Calculated properties

| Formula | Symmetry | Case | Method | Remark | Result |
|---|---|---|---|---|---|
| amorphous In-Ga-Zn oxide (In:Ga:Zn = 1:1:2) | - | O atom (bonded to 2 In and 1 Ga; 3.96 Å from the defect) at interstitial H (charge -1; as a hydroxyl; nearest metals Zn at 2.5 Å, Zn at 2.6 Å, Ga at 2.7 Å, In at 2.9 Å and Zn at 3.0 Å) | HSE06 on r²SCAN geometries | such values missed their lab check; a learned potential made the glass; metals trap two of the electrons, and in HSE06 such forms are almost never as stable as charge +1; includes a lasting rearrangement of the glass | C_Q (e²qQ/h) of ¹⁷O 4.28 MHz |
| amorphous In-Ga-Zn oxide (In:Ga:Zn = 5:1:6) | - | In atom (neighbours O at 2.08, 2.08, 2.09 and 2.41 Å; H at 1.71 Å; nearest metal Zn at 2.84 Å; 1.71 Å from the defect) at an O vacancy with one H 3.3 Å away (charge -1; as H on metal; the missing O was bonded to 2 In and 2 Zn; the metals nearest to the vacant site are In at 1.6 Å, Zn at 1.8 Å, Zn at 2.0 Å, Zn at 2.3 Å and Zn at 3.6 Å) | r²SCAN | not checked against measurements; a learned potential made the glass; it may ionize in a larger cell; metals trap two of the electrons, and in HSE06 such forms are almost never as stable as charge +1; without the cell's charged background, about 0.2 eV higher per unit of positive charge; with the core hole its sign may differ | In 1s XPS binding energy shift (initial-state approximation) referenced to the mean of all In sites in the defect-free film -0.34 eV; change in the atom's initial-state In 1s binding energy on introducing the defect -0.04 eV |
| TiC (titanium carbide) | Fm-3m | K incorporated on the Ti sublattice | r²SCAN | - | q_Bader(K) 0.56 e; K site moment, m(K) 0 μ_B; relaxation volume 12.2 Å3; shortest potassium-carbon distance 2.34 Å |
| the gas-phase oxidative addition IrCp + H2O → IrHCp(OH) | - | - | r²SCAN-D4//ωB97X-D3(BJ) | the same calculation in ωB97M-V missed its lab check on activation energies; strong spin-orbit coupling is left out | ΔH‡(298 K) relative to separated reactants on the triplet surface -64.4 kJ mol⁻¹ |
| (0001) face of 4H-SiC with each surface silicon capped by a single OH group | - | band of the O-H stretch of weakly hydrogen-bonded OH bonded to Mo and Si (2 modes per cell) at the reacting site after the step O-H* + MoO2Cl2 → O-MoO2Cl* + HCl, 1.0 nm² cell | GGA-PBEsol | an idealized termination; the product may have lower forms | ω_harm (intensity-weighted mean) 3375 cm⁻¹ |
| the reaction Pt(acac)2* → Pt(CH3C(O)CHC(CH2)O)(acac)* + H* on Pt(111) | - | acac: acetylacetonate | r²SCAN+rVV10//rev-vdW-DF2 | the same calculation in rev-vdW-DF2 missed its lab check | activation energy from the adsorbed reactant 0.59 eV; transition-state energy referenced to the vapour-phase reactant -2.61 eV |
| gaseous Sn(O)Me | - | name: methyloxotin | binary-encounter-Bethe (BEB) theory on G0W0 levels//ωB97X-D3(BJ) | not checked against measurements | electron-impact ionisation rate coefficient for Maxwellian electrons at kT = 2 eV 3.7e-16 m³/s; electron-impact ionisation rate coefficient for Maxwellian electrons at kT = 3 eV 2.6e-15 m³/s; electron-impact ionisation rate coefficient for Maxwellian electrons at kT = 5 eV 1.5e-14 m³/s; electron-impact ionisation rate coefficient for Maxwellian electrons at kT = 10 eV 7.1e-14 m³/s |
| (101)-oriented alpha-cristobalite SiO2 with a silanol number of 4.9 OH/nm2 (all single silanols) | - | reaction O-Sn(NMe2)2(OH)* + H2O → O-Sn(NMe2)(OH)2* + HNMe2 (co-reactant's ligand exchange; following O-H* + Sn(NMe2)4 → O-Sn(NMe2)3* + HNMe2 and then O-Sn(NMe2)3* + H2O → O-Sn(NMe2)2(OH)* + HNMe2; the grafted Sn is bonded to one O of the surface), 1.63 nm² cell | RPBE//r²SCAN+rVV10 | not checked against measurements | energy of adsorption of the unreacted species (exothermic taken as negative) -0.44 eV; ΔE_rxn (separated reactants → separated products) -0.61 eV; reaction energy from isolated reactants to adsorbed products (before desorption) -0.86 eV; E_des of the gas-phase product 0.25 eV |
| clean (0001) surface of cobalt | - | surface Co atom (bonded to 9 Co, and to N of the adsorbate; 0.1 Å above the adsorbate-free surface's top heavy atom; one of 3 alike) beside the adsorbed product of the step NMe2* → NMe* + CH3* (earlier: NMe2 is adsorbed alone), coverage 1.19 per nm² | r²SCAN+rVV10 | the product may have lower forms | Co-Co bond length (min) 2.42 Å; maximum bond distance r_max(Co–Co) 2.50 Å; distance from surface Co to the bonded N atom of the adsorbate 1.89 Å |
| aqueous cleavage of the Si-Ge bond of SiH-Ge at a corner of a ten-atom cage cut from silicon and capped with H, as on a (111) face, with Si elsewhere (a cluster model of SiGe) by F⁻ | - | 3 further explicit waters, etchant at 1 mol/L, associative path | ωB97M-V/SMD//B3LYP-D4 | this method missed its lab check; ωB97M-V's barriers for Ge and SiGe are far above those from measured etch rates | effective activation Gibbs energy at 25 °C (maximum rise above the lowest preceding minimum, reactants included) 91.8 kJ mol⁻¹; log10 of the Eyring rate constant per bond (s⁻¹) at 25 °C and 1 M etchant -3.3; log10 of the bimolecular Eyring rate constant per bond (L mol⁻¹ s⁻¹, 25 °C, dilute limit) -3.3 |
| Li/B co-substituted ZnO in the layered hexagonal phase, kept flat, with cation-site fractions of 8.33% and 8.33%, respectively | - | stress-free, one quasi-random Zn40Li4B4O48 cell | r²SCAN | not checked against measurements | energy difference from the wurtzite phase, E − E_wurtzite 165.0 meV per formula unit |
| amorphous indium gallium oxide with an atomic In:Ga ratio of 2:1 | - | O atom (bonded to 3 In and 1 Ga at 1.94 to 2.27 Å), defect-free, quenched sample 3 | HSE06 on r²SCAN geometries | such values missed their lab check; a learned potential made the glass; the sign means little, as η is near 1 | C_Q (e²qQ/h) of ¹⁷O 2.06 MHz |